Calculated properties

At the HSE06 level, Li_Zr in m-zirconium dioxide (charge -2, spin 1/2, about C1 symmetry, nucleus: O with 2 Zr at 1.96 to 1.99 Å and 1 Li at 2.15 Å, 2.82 Å from the atom with the most spin) (remark: this charge is never the stable one) shows a ¹⁷O isotropic hyperfine coupling constant of -3.01 MHz, an axial component of the ¹⁷O hyperfine tensor, (A∥ − A_iso)/2 of -3.15 MHz, a ¹⁷O NQCC of 1.24 MHz, a quadrupolar asymmetry parameter ηQ of 0.47, a site spin magnetisation (Voronoi-cell integration) of 0.016 electrons and a site-projected net spin of p character (PAW sphere) of 0.015 electrons.
At the HSE06 level, a nearest-neighbor Si_Hf–O_i pair in ferroelectric orthorhombic hafnia (charge -1, spin 1/2, about C1 symmetry, nucleus: O with 1 O at 1.98 Å and 3 Hf at 2.03 to 2.19 Å, 1.98 Å from the atom with the most spin) (remark: this charge is never the stable one; the electron may be partly the host's own) shows a ¹⁷O isotropic hyperfine coupling constant of -64.8 MHz, an axial component of the ¹⁷O hyperfine tensor, (A∥ − A_iso)/2 of -77.0 MHz, a ¹⁷O NQCC of -6.54 MHz, a quadrupolar asymmetry parameter ηQ of 0.29, a site spin magnetisation (Voronoi-cell integration) of 0.464 electrons and an integrated s spin density inside the atomic PAW sphere of 0.011 electrons.
At the PBEsol on HSE06 geometries level, Cr_Ti in anatase (titanium dioxide) (charge +2, spin 1, about Cs symmetry, nucleus: O with 3 Ti at 1.92 to 1.99 Å, 4.35 Å from the atom with the most spin, mean of 2 alike) (remark: a lower, rearranged state exists; the ground state is unsure; not a gapped ground state in this method) shows a ¹⁷O isotropic hyperfine coupling constant of -2.55 MHz, an axial component of the ¹⁷O hyperfine tensor, (A∥ − A_iso)/2 of -3.75 MHz, a ¹⁷O NQCC of -0.91 MHz and a site spin magnetisation (Voronoi-cell integration) of 0.047 electrons.
At the DD-PBE0 on HSE06 geometries level, Mo on Ge's site in rutile GeO2 [P42/mnm] (charge 0, spin 1, about D2h symmetry, nucleus: O with 2 Ge at 1.87 Å and 1 Mo at 1.97 Å, 1.97 Å from the atom with the most spin, mean of 2 alike) shows a ¹⁷O isotropic hyperfine coupling constant of 4.74 MHz, an axial component of the ¹⁷O hyperfine tensor, (A∥ − A_iso)/2 of 1.56 MHz, a ¹⁷O NQCC of 5.01 MHz and a site spin magnetisation (Voronoi-cell integration) of 0.020 electrons.
According to PBEsol on HSE06 geometries, a nearest-neighbor Ge_La–Y_La pair in hexagonal lanthana [P-3m1, #164] (charge 0, spin 1/2, about Cs symmetry, nucleus: O with 1 Ge at 1.93 Å and 3 La at 2.51 to 2.53 Å, 1.93 Å from the atom with the most spin, mean of 2 alike) (remark: this charge is never the stable one) has a ¹⁷O isotropic hyperfine coupling constant of -90.5 MHz, an axial component of the ¹⁷O hyperfine tensor, (A∥ − A_iso)/2 of -18.0 MHz, a ¹⁷O NQCC of -4.44 MHz and a site spin magnetisation (Voronoi-cell integration) of 0.134 electrons.
At the HSE06 level, a nearest-neighbor P_Si–V_Si pair in tetragonal ZrSiO4 (zirconium silicate) [I41/amd, #141] (charge 0, spin 1/2, about Cs symmetry, nucleus: O with 1 O at 1.30 Å and 2 Zr at 2.15 to 2.85 Å, with the most spin, mean of 2 alike) shows a ¹⁷O isotropic hyperfine coupling constant of -42.8 MHz, an axial component of the ¹⁷O hyperfine tensor, (A∥ − A_iso)/2 of -86.9 MHz, a ¹⁷O NQCC of -13.6 MHz, a quadrupolar asymmetry parameter ηQ of 0.89, a site spin magnetisation (Voronoi-cell integration) of 0.500 electrons and an integrated s spin density inside the atomic PAW sphere of 0.008 electrons.
At the DD-PBE0 on HSE06 geometries level, a nearest-neighbor Be_Ga–Be_Ga pair in monoclinic gallium(III) oxide (charge -1, spin 1/2, on the Ga site with 4 O at a mean 1.84 Å and the Ga site with 4 O at a mean 1.84 Å, about Cs symmetry, nucleus: O with 3 Ga at 1.84 to 1.94 Å, 2.64 Å from the atom with the most spin) shows a ¹⁷O isotropic hyperfine coupling constant of -14.7 MHz, an axial component of the ¹⁷O hyperfine tensor, (A∥ − A_iso)/2 of -10.1 MHz, a ¹⁷O NQCC of 5.23 MHz and a site spin magnetisation (Voronoi-cell integration) of 0.054 electrons.
According to r2SCAN on HSE06 geometries, a nearest-neighbor Y_Al–Zn_Al pair in alpha-aluminum oxide [R-3c, #167] (charge +1, spin 1, about C1 symmetry, nucleus: O with 4 Al at 1.88 to 2.04 Å, 2.45 Å from the atom with the most spin) (remark: in a test radical the isotropic part was over 25% off the all-electron value) has a ¹⁷O isotropic hyperfine coupling constant of -13.6 MHz and an axial component of the ¹⁷O hyperfine tensor, (A∥ − A_iso)/2 of -13.6 MHz.
At the r2SCAN on HSE06 geometries level, P on Si's site next to P on Si's site in HfSiO4 [I41/amd] (charge +1, spin 1/2, about C1 symmetry, nucleus: O with 1 P at 1.60 Å and 2 Hf at 2.23 to 2.29 Å, 1.6 Å from the atom with the most spin) (remark: this charge is never the stable one; in a test radical the isotropic part was over 25% off the all-electron value) shows a ¹⁷O isotropic hyperfine coupling constant of -22.4 MHz and an axial component of the ¹⁷O hyperfine tensor, (A∥ − A_iso)/2 of -4.38 MHz.
According to PBEsol on HSE06 geometries, a nearest-neighbor Al_Hf–C_O pair in HfZrO4 (HZO) [Pc, #7] (polar orthorhombic phase, Hf and Zr in alternate (001) planes, charge 0, spin 1/2, on the O site with 2 Hf and 1 Zr at a mean 2.11 Å, about C1 symmetry, nucleus: O with 2 Zr at 2.03 to 2.15 Å and 1 Hf at 2.07 Å, 2.74 Å from the atom with the most spin) has a ¹⁷O isotropic hyperfine coupling constant of -9.51 MHz, an axial component of the ¹⁷O hyperfine tensor, (A∥ − A_iso)/2 of -4.96 MHz, a ¹⁷O NQCC of 1.18 MHz and a site spin magnetisation (Voronoi-cell integration) of 0.035 electrons.
At the DD-PBE0 on HSE06 geometries level, a nearest-neighbor Ag_Zn–Al_Zn pair in ZnO (zinc oxide) (charge +1, spin 1/2, about C1 symmetry, nucleus: O with 3 Zn at 1.97 to 1.99 Å and 1 Ag at 2.12 Å, 2.12 Å from the atom with the most spin) shows a ¹⁷O isotropic hyperfine coupling constant of -48.5 MHz, an axial component of the ¹⁷O hyperfine tensor, (A∥ − A_iso)/2 of -43.9 MHz, a ¹⁷O NQCC of -4.70 MHz and a site spin magnetisation (Voronoi-cell integration) of 0.265 electrons.
According to HSE06, Re_Si in quartz (silica) [P3221, #154] (charge +1, spin 1, about C2 symmetry, nucleus: O with 2 Si at 1.60 to 1.62 Å, 3.52 Å from the atom with the most spin, mean of 2 alike) has a ¹⁷O isotropic hyperfine coupling constant of -0.40 MHz, an axial component of the ¹⁷O hyperfine tensor, (A∥ − A_iso)/2 of -0.28 MHz, a ¹⁷O NQCC of -5.25 MHz, a quadrupolar asymmetry parameter ηQ of 0.30, a site spin magnetisation (Voronoi-cell integration) of 0.002 electrons and a site-projected net spin of p character (PAW sphere) of 0.001 electrons.
At the r2SCAN on HSE06 geometries level, a nearest-neighbor Ti_Mg–H_i pair in MgO (magnesium oxide) (charge 0, spin 1/2, about Cs symmetry, nucleus: O with 1 H at 2.01 Å, 5 Mg at 2.01 to 2.26 Å and 1 Ti at 2.15 Å, 2.15 Å from the atom with the most spin, mean of 2 alike) (remark: in a test radical the isotropic part was over 25% off the all-electron value) shows a ¹⁷O isotropic hyperfine coupling constant of 2.44 MHz and an axial component of the ¹⁷O hyperfine tensor, (A∥ − A_iso)/2 of -3.06 MHz.
According to HSE06, Cr_Sn in rutile tin dioxide [P42/mnm, #136] (charge +2, spin 1, about C2v symmetry, nucleus: O with 1 Cr at 1.88 Å and 2 Sn at 2.13 to 2.16 Å, 1.88 Å from the atom with the most spin, mean of 4 alike) has a ¹⁷O isotropic hyperfine coupling constant of 1.83 MHz, an axial component of the ¹⁷O hyperfine tensor, (A∥ − A_iso)/2 of -2.24 MHz, a site spin magnetisation (Voronoi-cell integration) of -0.019 electrons, an integrated s spin density inside the atomic PAW sphere of -0.001 electrons and a site-projected net spin of p character (PAW sphere) of -0.025 electrons.
At the HSE06 level, Cl_O in cubic yttria [Ia-3, #206] (charge 0, spin 1/2, about C1 symmetry, nucleus: O with 4 Y at 2.23 to 2.29 Å, 3.87 Å from the atom with the most spin) shows a ¹⁷O isotropic hyperfine coupling constant of -13.5 MHz, an axial component of the ¹⁷O hyperfine tensor, (A∥ − A_iso)/2 of -2.58 MHz, a ¹⁷O NQCC of -0.58 MHz, a quadrupolar asymmetry parameter ηQ of 0.41, a site spin magnetisation (Voronoi-cell integration) of 0.050 electrons and an integrated s spin density inside the atomic PAW sphere of 0.002 electrons.
According to PBEsol on HSE06 geometries, Pt_Ti in tetragonal STO (charge +1, spin 1/2, about C1 symmetry, nucleus: O with 2 Ti at 1.88 to 2.04 Å and 2 Sr at 2.66 to 2.68 Å, 4.24 Å from the atom with the most spin) (remark: some of the distortion may be the host's own) has a ¹⁷O isotropic hyperfine coupling constant of -1.71 MHz, an axial component of the ¹⁷O hyperfine tensor, (A∥ − A_iso)/2 of -4.61 MHz, a ¹⁷O NQCC of -0.79 MHz and a site spin magnetisation (Voronoi-cell integration) of 0.030 electrons.